First-principles data

low-density amorphous InGaZnO4 (5.53 g/cm³), O atom (of those within 4 Å) whose 1s level changes most at an O vacancy holding one H (charge +1)
functional: LAK ΔSCF on r²SCAN geometries
remark: not checked against measurements; a learned potential made the glass; without the cell's charged background, about 0.2 eV higher per unit of positive charge; some sites aren't minima in HSE06; some sites include a lasting rearrangement of the glass
average O 1s binding energy shift of 24 sites with respect to the O average in the defect-free film: 0.17 eV
XPS binding-energy shift of O 1s from the oxygen average in the defect-free film (lowest value among 24 sites): -0.82 eV
O 1s chemical shift with respect to the average O 1s binding energy in the defect-free film, highest of 24 sites: 1.42 eV
chemical shift of the O 1s binding energy with respect to its average in the defect-free film, averaged over the 4 O atoms bound to 3 In and 1 Zn: -0.05 eV
average O 1s binding energy shift of the 5 O atoms coordinated by 1 In, 1 Ga and 1 Zn, with respect to the O average in the defect-free film: -0.03 eV

amorphous In-Ga-Zn-O (In:Ga:Zn = 1:2:1), O atom (neighbours Ga at 1.85 Å (which has 4 O), Ga at 1.99 Å (5 O), In at 2.24 Å (6 O), In at 2.47 Å (6 O); 2.54 Å from the defect) at an O vacancy (charge +2; the missing O was bonded to 1 In and 2 Ga; nearest metals Ga at 2.1 Å, In at 2.4 Å, Ga at 2.5 Å, Ga at 3.2 Å and Ga at 3.4 Å)
functional: LAK ΔSCF on r²SCAN geometries
remark: not checked against measurements; a learned potential made the glass; without the cell's charged background, about 0.2 eV higher per unit of positive charge
O 1s core-level binding energy shift relative to the O average in the defect-free film: 0.61 eV

uncovered (111) face of rhodium, O atom (bonded to C, and to Rh of the surface) of intact adsorbed acetic acid, at a coverage of 1.01/nm²
functional: RPBE ΔSCF on r²SCAN+rVV10 geometries
remark: not checked against measurements
O 1s BE shift (after adding the work function of the surface without adsorbates, reference: O attached to C in AcOH vapor): -1.07 eV

Si(100)-(2×1) with two Cl atoms per dimer, one at each end, O atom (in C7H6O; bonded to C, and to Si of the surface) of reacted benzaldehyde (inserted into a surface Si-Si bond), at a coverage of 0.85/nm²
functional: PBEsol ΔSCF on r²SCAN+rVV10 geometries
remark: not checked against measurements; other products may be lower
core-level O 1s binding-energy shift (relative to O bonded to C in gaseous benzaldehyde): -0.17 eV

HfO2 on the Ga-terminated GaAs(001) surface, O atom (bonded to 2 Ga at 1.85 to 1.86 Å and 1 Hf at 2.12 Å; 0.1 Å into the GaAs from the interface) in a stack
functional: HSE06 ΔSCF
remark: atoms' shifts narrowly missed their lab check; one small model of the interface; includes this model's interface dipole
O 1s chemical shift from the average binding energy in the bulk-like region of the amorphous HfO2: -0.17 eV

bare (010) surface of NiSi (space group Pnma, b < a and b < c), O atom (bonded to H and C, and to Ni of the surface) of intact adsorbed HCOOH, at a coverage of 0.89/nm²
functional: PBEsol ΔSCF on r²SCAN+rVV10 geometries
remark: not checked against measurements; the thin slab distorts; the surface is metastable, as it has a lower form
ΔBE(O 1s) vs. O bonded to H and C in HCOOH(g), bare-surface work function added: -3.11 eV

amorphous In-Ga-Zn-O (In:Ga:Zn = 3:1:1), O atom (neighbours Ga at 1.91 Å (which has 4 O), In at 2.16 Å (5 O), In at 2.18 Å (6 O), In at 2.33 Å (6 O); 2.5 Å from the defect) at an O vacancy (charge 0; the missing O was bonded to 3 In and 1 Ga; nearest metals In at 2.1 Å, In at 2.1 Å, Ga at 2.2 Å, In at 2.4 Å and In at 2.6 Å)
functional: LAK ΔSCF on r²SCAN geometries
remark: not checked against measurements; a learned potential made the glass; it may ionize in a larger cell
O 1s core-level binding energy shift relative to the O average in the defect-free film: 0.28 eV

OH-terminated amorphous Al2O3 (7.2 OH nm⁻²), O atom (bonded to C, and to Al of the surface) of intact adsorbed HCHO, at a coverage of 0.90/nm²
functional: r²SCAN ΔSCF on r²SCAN+rVV10 geometries
remark: not checked against measurements; one small patch, and a learned potential made the glass; the surface is metastable, as it has a lower form; at best metastable, as a reacted form is lower; less sure, as electrons probably drifted into a level that the hole pulls down
ΔBE(O 1s) vs. O bonded to C in HCHO(g): -0.08 eV
core-hole screening part of the O 1s CLS relative to O bonded to C in an isolated HCHO molecule: -1.86 eV

a-SiO2/a-InGaZnO4 stack, O atom (bonded to 1 Si at 1.61 Å, 1 In at 2.02 Å and 1 Zn at 2.30 Å; 2.6 Å from the defect's centre; 0.5 Å into the amorphous SiO2 from the interface) at an O vacancy with added F (charge +1; 2.1 Å into the amorphous SiO2 from the interface) in a stack
functional: PBEsol ΔSCF on HSE06 geometries
remark: atoms' shifts narrowly missed their lab check; one small model of the interface; includes a wider rearrangement of the stack; atoms move off their sites; includes this model's interface dipole
ΔEB(O 1s) referenced to the average line position inside the a-InGaZnO4 layer without the defect: 0.81 eV
O 1s ΔBE (initial-state part, ref. mean BE inside a-InGaZnO4 without the defect): -0.06 eV
final-state shift ΔEFS(O 1s) vs. the mean line inside a-InGaZnO4 without the defect: 0.87 eV

bare NiAl(110), O atom (bonded to H and O) of intact adsorbed H2O2, coverage 1.08 per nm²
functional: PBEsol ΔSCF on r²SCAN+rVV10 geometries
remark: not checked against measurements; at best metastable, as a reacted form is lower
O 1s core-electron binding energy shift (ΔCEBE) relative to O bonded to H and O in the free H2O2 molecule, corrected by adding the adsorbate-free surface's work function: -4.57 eV

clean RuAl(110) surface, O atom (bonded to Al and 2 Ru of the surface) of adsorbed atomic O, at a coverage of 1.00/nm²
functional: PBEsol ΔSCF on r²SCAN+rVV10 geometries
remark: not checked against measurements
oxygen 1s core-electron binding energy shift (ΔCEBE) from O bonded to 2 H in gaseous H2O, after addition of the work function of the surface without adsorbate: -4.99 eV

amorphous SiO2 with 4.1 Si-CH3 per nm², O atom (bonded to C and Al, and to Si of the surface) of intact adsorbed AlMe2(OiPr), coverage 0.69 per nm²
functional: HSE06 ΔSCF on r²SCAN+rVV10 geometries
remark: not checked against measurements; one small patch, and a learned potential made the glass
BE(O 1s) − BE(O 1s of O bonded to C and Al in AlMe2(OiPr) gas): 1.18 eV

amorphous In-Ga-Zn oxide (In:Ga:Zn = 10:1:1), O atom (neighbours In at 2.03 Å (which has 4 O), In at 2.15 Å (5 O), In at 2.36 Å (6 O); 1.37 Å from the defect) at an O vacancy (charge +2; the missing O was bonded to 3 In; nearest metals In at 2.1 Å, In at 2.3 Å, In at 2.5 Å, In at 2.9 Å and In at 3.4 Å)
functional: HSE06 ΔSCF on r²SCAN geometries
remark: not checked against measurements; a learned potential made the glass; without the cell's charged background, about 0.2 eV higher per unit of positive charge
O 1s core-level binding energy shift relative to the O average in the defect-free film: 0.30 eV

C-type yttrium sesquioxide, (O_i–O_i) defect complex, charge -2, atom: O with 1 O at 1.49 Å and 3 Y at 2.21 to 2.40 Å, part of the defect
functional: PBEsol ΔSCF on r²SCAN geometries
remark: such values missed their lab check
ΔBE(O 1s) vs. defect-free bulk: 2.03 eV

amorphous In-Ga-Zn-O (In:Ga:Zn = 2:1:1), O atom (of a hydroxyl; neighbours Zn at 1.97 Å (which has 4 O), In at 2.23 Å (6 O), In at 2.30 Å (5 O); H at 0.987 Å; 0.99 Å from the defect) at interstitial H (charge -1; as a hydroxyl; nearest metals Zn at 2.5 Å, Ga at 2.8 Å, In at 2.8 Å, In at 3.0 Å and In at 3.0 Å)
functional: r²SCAN ΔSCF
remark: a learned potential made the glass; it may ionize in a larger cell; metals trap two of the electrons, and in HSE06 such forms are almost never as stable as charge +1; without the cell's charged background, about 0.2 eV higher per unit of positive charge
O 1s core-level binding energy shift relative to the O average in the defect-free film: 0.64 eV

GaN(10-10) with one NH2 on each surface Ga atom and one H on each surface N atom, O atom (in ClMoO2; bonded to Mo) of the adsorbed product of the step N-H* + MoO2Cl2 → N-MoO2Cl* + HCl, at a coverage of 1.01/nm²
functional: PBEsol ΔSCF on r²SCAN+rVV10 geometries
remark: not checked against measurements; the product may have lower forms; less sure, as electrons probably drifted into a level that the hole pulls down
ΔBE(O 1s) vs. O bonded to Mo in MoO2Cl2(g): -3.65 eV